optB88-vdW run on Cd₄S₂SeTe (space group Cm) finished: volume = 29.7 Å³ per atom
Tersoff (force field) run on GaAs (space group P4₂/mnm) finished: lowest optical phonon at the zone centre (negative if imaginary) = 28.65 cm⁻¹
DFT (r2SCAN) run on CoNi2 (space group I4/mmm), +1% biaxial strain in the (001) plane, other dimensions held finished: mean distance to the nearest neighbour = 2.471 Å, shortest distance from Ni to its first shell of neighbours = 2.471 Å, longest distance from Ni to its first shell of neighbours = 2.491 Å
rMS-RPBEl run on Zn₃Ru₂CuTi₆ (space group Cmmm) finished: energy of formation = -0.38 eV per atom
DFT (r2SCAN) run on ordered Mg₀.₇₅Zn₀.₂₅O (space group Pmmm) finished: mean lattice thermal conductivity at 300 K = 20.85 W/(m K), mean lattice thermal conductivity at 300 K with a single isotope of each element = 21.61 W/(m K)
GFN1-xTB (tight binding) run on ordered GaP₀.₅As₀.₅ (space group C2/m) finished: volume = 24.4 Å³ per atom
RPA@r2SCAN run on HfPtSSe3 (space group P3m1) finished: energy of formation = -1.03 eV per atom
r2SCAN+rVV10 run on NiSc₂P (space group Amm2) finished: energy of formation = -1.12 eV per atom